Calculated properties

## Cd8SSeTe6 (No. 8), neutral Cd on the Te site (CdTe) (site 6 of 6), 32-atom simulation cell, with respect to the elemental phases
mBEEF results
remark: doubtful: it includes the strain energy of another functional's geometry
E_f: 2.96 eV

## Ti6CSb (No. 148), As incorporated on the Sb sublattice (AsSb), on 1 of 4 sublattice sites
r2SCAN+SOC results
remark: doubtful: it includes the strain energy of another functional's geometry
substitution energy: -0.32 eV

## lithium gold phosphide (LiAuP2) (No. 12)
HSE06 results
calculated largest eigenvalue gap in the neighborhood of the Fermi level: 0.750 eV
calculated ε(lowest unoccupied) − ε(highest occupied): 0.750 eV

## Ca2BiAs (P4/mmm), (110) surface, 5.0 Å film
HSE06 results
remark: doubtful
density of states within about 0.2 eV of the Fermi energy: 0.249 states/eV per atom